Computed values

TmAgSe2 [P212121, no. 19], Ag vacancy (VAg) | hybrid DFT (HSE06) (remark: 4f levels left out) | charge-state transition level (0/-1) referenced to the VBM 0.03 eV | charge-state transition level (0/-1) under the CBM 2.02 eV
chalcopyrite silver gallium telluride, Ga self-interstitial (Ga_i) | hybrid DFT (HSE06) | charge-state transition level (+1/0) referenced to the VBM 1.27 eV | charge-state transition level (+1/0) under the CBM 0.00 eV
GaVO4 (gallium vanadate) [C2/m, no. 12], Co on the Ga site (Co_Ga) | r2SCAN with HSE06 band edges (remark: further charges may be stable) | charge-state transition level (0/-1) referenced to the VBM 2.47 eV | charge-state transition level (0/-1) under the CBM 1.24 eV
MgBeSi2P4 [I-4, no. 82], Mg vacancy (VMg) | hybrid DFT (HSE06) (remark: further charges may be stable) | charge-state transition level (+4/+3) referenced to the VBM 0.30 eV | charge-state transition level (+4/+3) under the CBM 1.68 eV | charge-state transition level (+3/+2) referenced to the VBM 0.34 eV | charge-state transition level (+3/+2) under the CBM 1.64 eV | charge-state transition level (+2/0) referenced to the VBM 0.73 eV | charge-state transition level (+2/0) under the CBM 1.25 eV
ordered Cd0.5Zn0.5Se [Cm, no. 8], Li on the Zn site (LiZn), Wyckoff position 2a (0.75, 0, 0.24) | hybrid DFT (HSE06) | charge-state transition level (0/-1) referenced to the VBM 0.06 eV | charge-state transition level (0/-1) under the CBM 1.79 eV
wurtzite AlN [P63mc], Si on Al's site next to a vacancy of N | DFT (r2SCAN) | charge-state transition level (+2/+1) referenced to the VBM 2.52 eV | charge-state transition level (+1/0) referenced to the VBM 3.23 eV | charge-state transition level (0/-1) referenced to the VBM 4.10 eV | charge-state transition level (-1/-3) referenced to the VBM 4.56 eV
α-Al2O3 [R-3c], Ge on Al's site next to Hf on Al's site | hybrid DFT (HSE06) (remark: some electrons of Ge_Al–Hf_Al(-4) may be the host's own; Ge_Al–Hf_Al(-4) may not be converged; the host may rearrange around Ge_Al–Hf_Al(-4)) | charge-state transition level (-2/-4) referenced to the VBM 8.09 eV | charge-state transition level (-2/-4) under the CBM 0.02 eV
MgCdSi2As4 [I-4], In on Cd's site | DD-RSH-CAM | charge-state transition level (+1/0) referenced to the VBM 1.92 eV | charge-state transition level (+1/0) under the CBM 0.03 eV
α-PbO2-type germania, O self-interstitial (O_i) | hybrid DFT (HSE06) (remark: further charges may be stable) | charge-state transition level (+1/0) referenced to the VBM 1.37 eV | charge-state transition level (+1/0) under the CBM 2.61 eV
Sb2S3 [C2/m], Sb on S's site, site 4i at 0.13 0 1.07 | r2SCAN+rVV10 with HSE06 band edges (remark: further charges may be stable) | charge-state transition level (+1/-1) referenced to the VBM 0.82 eV | charge-state transition level (+1/-1) under the CBM 0.79 eV
ordered Mg0.8Hg0.2S [R3m, no. 160], Co on the Mg site (CoMg), Wyckoff position 3a (0, 0, 0) | r2SCAN with HSE06 band edges | charge-state transition level (+1/0) referenced to the VBM 0.16 eV | charge-state transition level (+1/0) under the CBM 2.12 eV
CdTe [P6422], In on Cd's site | hybrid DFT (HSE06) | charge-state transition level (+1/0) referenced to the VBM 0.92 eV | charge-state transition level (+1/0) under the CBM 0.00 eV [experiment: CdTe (F-43m): defect level below the conduction band = 14.5 meV (for In, donor), defect level below the conduction band = 14 meV (for In, donor)]
cubic indium(III) oxide, vacancy–Zn defect pair (VIn–ZnIn) | PBE0 (remark: the host may rearrange around Zn_In–v_In(0)) | charge-state transition level (0/-1) referenced to the VBM 2.05 eV
2H-YCuO2 [P63/mmc], Y vacancy | hybrid DFT (HSE06) | charge-state transition level (-2/-3) referenced to the VBM 1.07 eV | charge-state transition level (-2/-3) under the CBM 2.88 eV
ZnGa4As4S [R3m, no. 160], S vacancy (VS) | r2SCAN with HSE06 band edges | charge-state transition level (+2/0) referenced to the VBM 0.06 eV | charge-state transition level (+2/0) under the CBM 1.37 eV
Ba3Sr3Sb2N2 [P63/mmc, no. 194], N vacancy (VN) | r2SCAN+rVV10 with HSE06 band edges (remark: further charges may be stable) | charge-state transition level (+3/+2) referenced to the VBM 0.04 eV | charge-state transition level (+3/+2) under the CBM 1.31 eV | charge-state transition level (+2/+1) referenced to the VBM 1.08 eV | charge-state transition level (+2/+1) under the CBM 0.26 eV